Calculated properties

r2SCAN+rVV10 predicts that sphalerite-type AlN with Be and Si occupying 12.5% and 12.5% of the cation sublattice, respectively (stress-free, one quasi-random Al36Be6Si6N48 cell) has a Bader charge of Al (average) of 2.49 e, a Bader charge of Si (average) of 3.14 e, a Bader charge of Be (average) of 1.73 e and a Bader charge of N (average) of -2.48 e.

r2SCAN+rVV10 gives B-Y co-doped wurtzite AlN with 4.17% B and 4.17% Y on the cation sites (stress-free, one quasi-random Al44B2Y2N48 cell) a Bader charge of Al (average) of 2.50 e, a Bader charge of B (average) of 2.18 e, a Bader charge of Y (average) of 1.96 e and a Bader charge of N (average) of -2.46 e.

r2SCAN+rVV10 predicts that held-flat layered hexagonal AlN with 6.25% O substituting on the anion sublattice and 2.08% charge-compensating vacancies on the cation sublattice (stress-free, Al47N45O3 cell) has a Bader charge of Al (average) of 2.53 e, a Bader charge of N (average) of -2.53 e and a Bader charge of O (average) of -1.77 e.

r2SCAN+rVV10 predicts that rock-salt AlN doped with 8.33 at.% Cr (cation basis) (stress-free, one quasi-random Al44Cr4N48 cell) (remark: an electronic state is unsure) has a Bader charge of Al (average) of 2.54 e, a Bader charge of Cr (average) of 1.62 e and a Bader charge of N (average) of -2.47 e.

r2SCAN+rVV10 predicts that wurtzite AlN with Ga on 50% of the cation sites (stress-free, one quasi-random Al24Ga24N48 cell) has a Bader charge of Al (average) of 2.50 e, a Bader charge of Ga (average) of 1.66 e and a Bader charge of N (average) of -2.08 e.

r2SCAN+rVV10 predicts that wz-Al0.75Sc0.25N with a cation-site La concentration of 4.17% (stress-free, one quasi-random Al34Sc12La2N48 cell) has a Bader charge of Al (average) of 2.49 e, a Bader charge of Sc (average) of 1.88 e, a Bader charge of La (average) of 1.80 e and a Bader charge of N (average) of -2.31 e.

r2SCAN+rVV10 gives Sc-substituted AlN in the layered hexagonal phase, kept flat, with Sc at 8.33% cation-site occupancy (clamped to the wurtzite phase's (0001) plane at -2% biaxial strain, one quasi-random Al44Sc4N48 cell) a Bader charge of Al (average) of 2.53 e, a Bader charge of Sc (average) of 1.84 e and a Bader charge of N (average) of -2.47 e.

r2SCAN+rVV10 predicts that Zn-Hf co-doped wurtzite AlN with 16.7% Zn and 16.7% Hf on the cation sites ((0001) film at -1% biaxial strain, one quasi-random Al32Zn8Hf8N48 cell) has a Bader charge of Al (average) of 2.50 e, a Bader charge of Zn (average) of 1.09 e, a Bader charge of Hf (average) of 2.32 e and a Bader charge of N (average) of -2.23 e.

r2SCAN+rVV10 predicts that zinc and silicon co-doped AlN, hexagonal BN-like polymorph with planarity enforced, 8.33% and 8.33% of cation sites respectively (clamped to the wurtzite phase's (0001) plane at 0% biaxial strain, one quasi-random Al40Zn4Si4N48 cell) has a Bader charge of Al (average) of 2.53 e, a Bader charge of Zn (average) of 1.12 e, a Bader charge of Si (average) of 3.18 e and a Bader charge of N (average) of -2.46 e.

r2SCAN+rVV10 predicts that zinc blende AlN with Sc on 12.5% of the cation sites (stress-free, one quasi-random Al42Sc6N48 cell) has a Bader charge of Al (average) of 2.49 e, a Bader charge of Sc (average) of 1.87 e and a Bader charge of N (average) of -2.41 e.

r2SCAN+rVV10 predicts that polar orthorhombic (Pca21) HfO2 with Al on 6.25% of the cation sites, compensating vacancies on 1.56% of the O sites and uncompensated vacancies on 3.12% of the O sites (stress-free, one quasi-random Hf30Al2O61 cell) has a Bader charge of Al (average) of 2.59 e, a Bader charge of Hf (average) of 2.64 e and a Bader charge of O (average) of -1.39 e.

r2SCAN+rVV10 gives wz-Al0.75Sc0.25N with a cation-site B concentration of 4.17% (stress-free, one quasi-random Al34Sc12B2N48 cell) a Bader charge of Al (average) of 2.49 e, a Bader charge of Sc (average) of 1.88 e, a Bader charge of B (average) of 2.16 e and a Bader charge of N (average) of -2.33 e.

r2SCAN+rVV10 predicts that wz-AlN with a cation-site Gd concentration of 33.3% ((0001) film at +2% biaxial strain, one quasi-random Al32Gd16N48 cell) has a Bader charge of Al (average) of 2.48 e, a Bader charge of Gd (average) of 1.87 e and a Bader charge of N (average) of -2.27 e.

r2SCAN+rVV10 predicts that wurtzite-type Al0.75Sc0.25N substituted with zinc on 6.25% of the cation sites and compensating nitrogen vacancies on 2.08% of the nitrogen sites (stress-free, one quasi-random Al33Sc12Zn3N47 cell) has a Bader charge of Al (average) of 2.49 e, a Bader charge of Sc (average) of 1.89 e, a Bader charge of Zn (average) of 1.03 e and a Bader charge of N (average) of -2.29 e.

r2SCAN+rVV10 gives rock-salt AlN doped with 50 at.% Lu (cation basis) (stress-free, one quasi-random Al24Lu24N48 cell) a Bader charge of Al (average) of 2.49 e, a Bader charge of Lu (average) of 1.94 e and a Bader charge of N (average) of -2.22 e.

r2SCAN+rVV10 predicts that monoclinic (P21/c) ZrO2 with Al on 6.25% of cation sites and F on 3.12% of anion sites (stress-free, one quasi-random Zr30Al2O62F2 cell) has a Bader charge of Al (average) of 2.60 e, a Bader charge of Zr (average) of 2.68 e, a Bader charge of O (average) of -1.35 e and a Bader charge of F (average) of -0.86 e.